Pca21-phase HfO$_2$ doped with 6.25% La and 3.12% Ce (cation-site basis) and containing 1.56% compensating O vacancies (O-site basis) (zero external stress, single Hf$_{29}$La$_2$CeO$_{63}$ SQS cell, concerted ferroelectric switching via tetragonal geometry) was studied in r2SCAN (remark: the same calculation in r2SCAN+rVV10 missed its lab check; the tetragonal structure is distorted; real films switch at far lower fields), where its forward intrinsic coercive field (maximum-slope estimate from the switching path) equals 22.6 MV/cm and its E$_c$ (intrinsic, max. path slope, backward) equals 10.2 MV/cm.